Task: estimate the ωB97M-V/SMD//B3LYP-D4 with no outer waters result for [Cr(C₂H₃O₂)(H₂O)₅]²⁺(aq) (octahedral, quartet, ligand bound by 1 carboxyl O; ligand, in any protonation state: acetate).
Answer: highest occupied molecular orbital (HOMO) energy -10.814 eV, LUMO energy (may be a diffuse state) -0.162 eV, solvation energy ΔE_solv in implicit solvent -943.2 kJ/mol and dipole moment relative to the centre of mass 12.93 D

Task: estimate the ωB97M-V/SMD//B3LYP-D4 with no outer waters result for [MoF₆(OH)]⁻(aq) (capped octahedral, singlet).
Answer: highest occupied molecular orbital (HOMO) energy -12.186 eV, LUMO energy (may be a diffuse state) -1.833 eV, solvation energy ΔE_solv in implicit solvent -224.8 kJ/mol and dipole moment relative to the centre of mass 3.57 D

Task: estimate the ωB97M-V/SMD//B3LYP-D4 with no outer waters result for the [Pt(C₆H₅N₃)(OH)(H₂O)₂]⁺ cation in water (square planar, singlet, ligand bound by 1 ring N, protonated at ring N; ligand, in any protonation state: benzotriazole).
Answer: highest occupied molecular orbital (HOMO) energy -9.180 eV, LUMO energy (may be a diffuse state) 0.091 eV, solvation energy ΔE_solv in implicit solvent -294.4 kJ/mol and dipole moment relative to the centre of mass 8.83 D

Task: estimate the ωB97M-V/SMD//B3LYP-D4 with no outer waters result for [RuF₂(H₂O)₄]²⁺(aq) (octahedral structure, 2S + 1 = 3).
Answer: highest occupied molecular orbital (HOMO) energy -12.179 eV, LUMO energy (may be a diffuse state) -2.703 eV, solvation energy ΔE_solv in implicit solvent -1080.1 kJ/mol and dipole moment relative to the centre of mass 0.00 D

Task: estimate the ωB97M-V/SMD//B3LYP-D4 with no outer waters result for [Sn(C₂H₄O₇P₂)(H₂O)₂]²⁻(aq) (distorted seesaw, singlet, ligand bound by 2 phosphoryl O, protonated at alcohol O; ligand, in any protonation state: 1-hydroxyethane-1,1-diphosphonate).
Answer: highest occupied molecular orbital (HOMO) energy -9.143 eV, LUMO energy (may be a diffuse state) 0.934 eV, solvation energy ΔE_solv in implicit solvent -854.0 kJ/mol and dipole moment relative to the centre of mass 17.89 D

Task: estimate the ωB97M-V/SMD//B3LYP-D4 with no outer waters result for the uncharged aqueous species [HfF₄(H₂O)₂] (octahedral structure, 2S + 1 = 1).
Answer: highest occupied molecular orbital (HOMO) energy -12.626 eV, LUMO energy (may be a diffuse state) 0.622 eV, solvation energy ΔE_solv in implicit solvent -152.1 kJ/mol and dipole moment 13.21 D

Q: What does ωB97M-V/SMD//B3LYP-D4 with no outer waters give for aqueous [Cd(C2H3N3)(H2O)5]²⁺ (octahedral, singlet, ligand bound by 1 ring N, protonated at ring N; ligand, in any protonation state: 1,2,4-triazole)?
A: The highest occupied molecular orbital (HOMO) energy is -10.599 eV, the LUMO energy (may be a diffuse state) is 0.270 eV, the solvation energy ΔE_solv in implicit solvent is -858.4 kJ/mol and the dipole moment relative to the centre of mass is 12.12 D.

Q: What does ωB97M-V/SMD//B3LYP-D4 with no outer waters give for the [In(C₂H₆O₇P₂)(H₂O)₄]⁺ cation in water (octahedral, singlet, ligand bound by 2 phosphoryl O, protonated at alcohol O and phosphoryl O ×2; ligand, in any protonation state: 1-hydroxyethane-1,1-diphosphonate)?
A: The highest occupied molecular orbital (HOMO) energy is -10.047 eV, the LUMO energy (may be a diffuse state) is 0.059 eV, the solvation energy ΔE_solv in implicit solvent is -474.5 kJ/mol and the dipole moment relative to the centre of mass is 23.86 D.

Q: What does ωB97M-V/SMD//B3LYP-D4 with no outer waters give for aqueous [Ni(NH2O)(H2O)5]⁺ (octahedral, triplet, ligand bound by 1 amine N; ligand, in any protonation state: hydroxylamine)?
A: The highest occupied molecular orbital (HOMO) energy is -8.746 eV, the LUMO energy (may be a diffuse state) is 0.554 eV, the solvation energy ΔE_solv in implicit solvent is -344.7 kJ/mol and the dipole moment relative to the centre of mass is 8.42 D.

Q: What does ωB97M-V/SMD//B3LYP-D4 with no outer waters give for aqueous C4H5NO4²⁻ (singlet; ligand, in any protonation state: L-aspartate)?
A: The highest occupied molecular orbital (HOMO) energy is -8.941 eV, the LUMO energy (may be a diffuse state) is 1.129 eV, the solvation energy ΔE_solv in implicit solvent is -837.8 kJ/mol and the dipole moment relative to the centre of mass is 2.37 D.

Task: estimate the ωB97M-V/SMD//B3LYP-D4 with no outer waters result for NH₂OH dissolved in water (singlet, protonated at O on N; ligand, in any protonation state: hydroxylamine).
Answer: highest occupied molecular orbital (HOMO) energy -10.035 eV, LUMO energy (may be a diffuse state) 1.509 eV, solvation energy ΔE_solv in implicit solvent -21.9 kJ/mol and dipole moment 0.78 D

Q: What does ωB97M-V/SMD//B3LYP-D4 with no outer waters give for [Co(C₆H₅N₃)(H₂O)₅]3+ in water (octahedral, singlet, ligand bound by 1 ring N, protonated at ring N; ligand, in any protonation state: benzotriazole)?
A: The highest occupied molecular orbital (HOMO) energy is -9.592 eV, the LUMO energy (may be a diffuse state) is -1.526 eV, the solvation energy ΔE_solv in implicit solvent is -1781.1 kJ/mol and the dipole moment relative to the centre of mass is 18.45 D.

Q: What does ωB97M-V/SMD//B3LYP-D4 with no outer waters give for aqueous [MoO2(O2)2]²⁻ (roughly pentagonal pyramidal, singlet, ligand bound by 4 O; ligand, in any protonation state: peroxide)?
A: The highest occupied molecular orbital (HOMO) energy is -8.755 eV, the LUMO energy (may be a diffuse state) is 0.998 eV, the solvation energy ΔE_solv in implicit solvent is -884.3 kJ/mol and the dipole moment relative to the centre of mass is 0.65 D.

Task: estimate the ωB97M-V/SMD//B3LYP-D4 with no outer waters result for aqueous [CrO(O2)2(OH)]⁻ (roughly pentagonal pyramidal, singlet, ligand bound by 4 O; ligand, in any protonation state: peroxide).
Answer: highest occupied molecular orbital (HOMO) energy -9.480 eV, LUMO energy (may be a diffuse state) -0.487 eV, solvation energy ΔE_solv in implicit solvent -242.6 kJ/mol and dipole moment relative to the centre of mass 2.14 D

Task: estimate the ωB97M-V/SMD//B3LYP-D4 with no outer waters result for aqueous [VO(O2)(H2O)4]⁺ (distorted pentagonal bipyramidal, singlet, ligand bound by 2 O; ligand, in any protonation state: peroxide).
Answer: highest occupied molecular orbital (HOMO) energy -9.729 eV, LUMO energy (may be a diffuse state) -0.310 eV, solvation energy ΔE_solv in implicit solvent -409.8 kJ/mol and dipole moment relative to the centre of mass 15.01 D

Task: estimate the ωB97M-V/SMD//B3LYP-D4 with no outer waters result for [Zr(C₂H₃O₂)(OH)(H₂O)₆]²⁺(aq) (dodecahedral, singlet, ligand bound by 1 carboxyl O; ligand, in any protonation state: acetate).
Answer: highest occupied molecular orbital (HOMO) energy -10.762 eV, LUMO energy (may be a diffuse state) 0.369 eV, solvation energy ΔE_solv in implicit solvent -948.5 kJ/mol and dipole moment relative to the centre of mass 16.18 D

Q: What does ωB97M-V/SMD//B3LYP-D4 with no outer waters give for the uncharged aqueous species [Sn(OH)₄(H₂O)₂] (six-coordinate, distorted octahedral, singlet spin state)?
A: The highest occupied molecular orbital (HOMO) energy is -10.799 eV, the LUMO energy (may be a diffuse state) is 0.226 eV, the solvation energy ΔE_solv in implicit solvent is -150.7 kJ/mol and the dipole moment is 6.47 D.

Q: What does ωB97M-V/SMD//B3LYP-D4 with no outer waters give for [MoO₂(C₂H₂O₄)(C₂O₄)(OH)]⁻(aq) (distorted octahedral, singlet, ligand bound by 3 carboxyl O, protonated at carboxyl O ×2; ligand, in any protonation state: oxalate)?
A: The highest occupied molecular orbital (HOMO) energy is -10.229 eV, the LUMO energy (may be a diffuse state) is -0.224 eV, the solvation energy ΔE_solv in implicit solvent is -269.4 kJ/mol and the dipole moment relative to the centre of mass is 13.96 D.

Task: estimate the ωB97M-V/SMD//B3LYP-D4 with no outer waters result for [NbOF₃(OH)₂]²⁻(aq) (octahedral structure, 2S + 1 = 1).
Answer: highest occupied molecular orbital (HOMO) energy -10.337 eV, LUMO energy (may be a diffuse state) 0.952 eV, solvation energy ΔE_solv in implicit solvent -877.4 kJ/mol and dipole moment relative to the centre of mass 3.66 D

Q: What does ωB97M-V/SMD//B3LYP-D4 with no outer waters give for the [Co(H₂PO₂)(H₂O)₅]⁺ cation in water (octahedral, quartet, ligand bound by 1 O; ligand, in any protonation state: hypophosphite)?
A: The highest occupied molecular orbital (HOMO) energy is -10.147 eV, the LUMO energy (may be a diffuse state) is 0.509 eV, the solvation energy ΔE_solv in implicit solvent is -353.7 kJ/mol and the dipole moment relative to the centre of mass is 9.97 D.

Q: What does ωB97M-V/SMD//B3LYP-D4 with no outer waters give for [Ga(N₂H₅)(OH)(H₂O)₄]3+ in water (octahedral, singlet, ligand bound by 1 amine N, protonated at amine N; ligand, in any protonation state: hydrazine)?
A: The highest occupied molecular orbital (HOMO) energy is -11.517 eV, the LUMO energy (may be a diffuse state) is 0.135 eV, the solvation energy ΔE_solv in implicit solvent is -1925.2 kJ/mol and the dipole moment relative to the centre of mass is 8.82 D.

Task: estimate the ωB97M-V/SMD//B3LYP-D4 with no outer waters result for aqueous [RuO(H2O)5]²⁺ (octahedral, triplet).
Answer: highest occupied molecular orbital (HOMO) energy -9.931 eV, LUMO energy (may be a diffuse state) -0.830 eV, solvation energy ΔE_solv in implicit solvent -1058.1 kJ/mol and dipole moment relative to the centre of mass 15.34 D

Q: What does ωB97M-V/SMD//B3LYP-D4 with no outer waters give for [Fe(C₆H₅O₃)(H₂O)₄]²⁺(aq) (octahedral, sextet, ligand bound by 1 carbonyl O and 1 phenolic O; ligand, in any protonation state: maltolate)?
A: The highest occupied molecular orbital (HOMO) energy is -8.947 eV, the LUMO energy (may be a diffuse state) is -1.979 eV, the solvation energy ΔE_solv in implicit solvent is -809.0 kJ/mol and the dipole moment relative to the centre of mass is 13.62 D.

Q: What does ωB97M-V/SMD//B3LYP-D4 with no outer waters give for the uncharged aqueous species [Ta(CHO₂)(OH)₄(H₂O)] (distorted octahedral, singlet, ligand bound by 1 carboxyl O; ligand, in any protonation state: formate)?
A: The highest occupied molecular orbital (HOMO) energy is -10.785 eV, the LUMO energy (may be a diffuse state) is 0.766 eV, the solvation energy ΔE_solv in implicit solvent is -101.3 kJ/mol and the dipole moment is 2.73 D.

Task: estimate the ωB97M-V/SMD//B3LYP-D4 with no outer waters result for the uncharged aqueous species [Ag(NH₃)(OH)] (linearly coordinated, singlet spin state).
Answer: highest occupied molecular orbital (HOMO) energy -9.308 eV, LUMO energy (may be a diffuse state) 0.788 eV, solvation energy ΔE_solv in implicit solvent -103.2 kJ/mol and dipole moment 11.16 D

Task: estimate the ωB97M-V/SMD//B3LYP-D4 with no outer waters result for the [Ag(NH₃)₂]⁺ cation in water (linearly coordinated, singlet spin state).
Answer: highest occupied molecular orbital (HOMO) energy -9.878 eV, LUMO energy (may be a diffuse state) 0.776 eV, solvation energy ΔE_solv in implicit solvent -242.4 kJ/mol and dipole moment relative to the centre of mass 0.01 D

Q: What does ωB97M-V/SMD//B3LYP-D4 with no outer waters give for aqueous [HfF5(H2O)2]⁻ (pentagonal bipyramidal, singlet)?
A: The highest occupied molecular orbital (HOMO) energy is -11.881 eV, the LUMO energy (may be a diffuse state) is 0.815 eV, the solvation energy ΔE_solv in implicit solvent is -321.4 kJ/mol and the dipole moment relative to the centre of mass is 5.59 D.

Q: What does ωB97M-V/SMD//B3LYP-D4 with no outer waters give for [HfCl₆]²⁻(aq) (octahedral structure, 2S + 1 = 1)?
A: The highest occupied molecular orbital (HOMO) energy is -9.666 eV, the LUMO energy (may be a diffuse state) is 0.627 eV, the solvation energy ΔE_solv in implicit solvent is -652.5 kJ/mol and the dipole moment relative to the centre of mass is 0.01 D.

Q: What does ωB97M-V/SMD//B3LYP-D4 with no outer waters give for the [ZrCl₃(H₂O)₄]⁺ cation in water (pentagonal-bipyramidal geometry, singlet state)?
A: The highest occupied molecular orbital (HOMO) energy is -10.657 eV, the LUMO energy (may be a diffuse state) is -0.180 eV, the solvation energy ΔE_solv in implicit solvent is -386.0 kJ/mol and the dipole moment relative to the centre of mass is 11.47 D.

Q: What does ωB97M-V/SMD//B3LYP-D4 with no outer waters give for [Ru(C₂H₄NO₂)(H₂O)₄]²⁺(aq) (octahedral, doublet, ligand bound by 1 amine N and 1 carboxyl O; ligand, in any protonation state: glycinate)?
A: The highest occupied molecular orbital (HOMO) energy is -9.983 eV, the LUMO energy (may be a diffuse state) is -1.332 eV, the solvation energy ΔE_solv in implicit solvent is -1040.0 kJ/mol and the dipole moment relative to the centre of mass is 19.90 D.

Q: What does ωB97M-V/SMD//B3LYP-D4 with no outer waters give for [In(NH₃)₂(OH)(H₂O)₃]²⁺(aq) (six-coordinate, distorted octahedral, singlet spin state)?
A: The highest occupied molecular orbital (HOMO) energy is -10.753 eV, the LUMO energy (may be a diffuse state) is 0.030 eV, the solvation energy ΔE_solv in implicit solvent is -947.0 kJ/mol and the dipole moment relative to the centre of mass is 9.48 D.

Q: What does ωB97M-V/SMD//B3LYP-D4 with no outer waters give for the uncharged aqueous species [Ni(C₇H₃NO₄)(H₂O)₃] (octahedral, triplet, ligand bound by 2 carboxyl O and 1 ring N; ligand, in any protonation state: dipicolinate)?
A: The highest occupied molecular orbital (HOMO) energy is -9.581 eV, the LUMO energy (may be a diffuse state) is 0.271 eV, the solvation energy ΔE_solv in implicit solvent is -228.5 kJ/mol and the dipole moment is 9.27 D.